Calculated properties

Within SevenNet-0+D3(BJ) (machine-learned potential), Hf2N2Se (Immm) is found to have an E_form of -1.72 eV/atom.
B7Bi3As2Sb2 (R3m) was studied in TASK, where its direction-averaged hole mass mh (harmonic mean) equals 0.149 m_e.